Calculated properties

formula, system, theory, remark, result
the gas-phase dissociation MoH(CO)4 → MoH(CO)3 + CO, -, ωB97M-V//ωB97X-D3(BJ), not checked against measurements, bond dissociation energy at 0 K 1.40 eV
V_O in a-In-Ga-Zn-O (In:Ga:Zn = 5:1:6), independent structural model 7 with 162 atoms, HSE06 + transition-state theory with r2SCAN prefactors, a learned potential made the glass; not checked against measurements; the highest saddle's energy is only estimated; corrected for the glass's own relaxation, "activation energy of the defect's diffusivity (charge +2, 100 to 400 °C) 1.29 eV; log10 of the diffusivity's Arrhenius prefactor in cm²/s (charge +2, 100 to 400 °C) -1.4"
monoclinic hafnium oxide, "Hf-site Li, energetically preferred configuration in each charge state", HSE06, not checked against measurements, "relaxation volume (charge -1, Fermi level at the valence band top) 1.1 Å³; relaxation volume (charge -1, Fermi level at the conduction band bottom) 1.0 Å³; slope of the formation energy with tensile biaxial strain in the (001) plane (charge -1, Fermi level at the valence band top) -30 meV/%; slope of the formation energy with tensile strain under uniaxial stress along [100] (charge -1, Fermi level at the valence band top) -83 meV/%"
CH3C(C)CC(CH3)CO adsorbed on Ru(10-11), -, RPBE//rev-vdW-DF2, the same calculation in rev-vdW-DF2 missed its lab check, "formation energy (against CH4(g), H2O(g) and H2(g)) 7.78 eV"
interstitial H in amorphous In-Ga-Zn oxide (In:Ga:Zn = 4:1:1), "charge -1, as a hydroxyl whose O is bonded to In at 2.12 Å, In at 2.27 Å, In at 2.48 Å, with the next O 1.69 Å from H", r2SCAN, a learned potential made the glass; this method's wavenumbers just missed their lab check, harmonic O-H stretch wavenumber 3257 cm-1; O-H bond length 0.987 Å; Bader charge of H 0.59 e
amorphous Si4O5N2, "reaction Si-O + NH3 → Si-NH2 + H-O of one molecule with one Si-O bond, at one 1.61 Å bond picked as typical, with the attacked Si bonded to 3 O and 1 N, and the leaving O to 2 Si at an angle of 131° to the bond", PBE0-D3(BJ) on r2SCAN+rVV10 geometries, "barely checked against measurements; a learned potential made the glass; probably about 0.2 eV too low, to judge by coupled cluster on molecules; the attacked bond doesn't fully break", transition-state energy (relative to the free gas and the empty glass) 1.71 eV; activation barrier (from the molecule's lowest state beside the bond) 1.76 eV
gaseous Si(SH)3, name: tris(sulfanyl)silicon, ωB97X-D3(BJ), -, Si-S distance (center to ligand) 2.128 Å; S-Si-S angle 108 degrees
Ge substituting for Ta in amorphous Ta36Si14N50, unweighted average over sites, RPBE on r2SCAN geometries, not checked against measurements; a learned potential made the glass; only 1 site gave a value, substitution energy (against bulk Ge and bulk Ta) 2.00 eV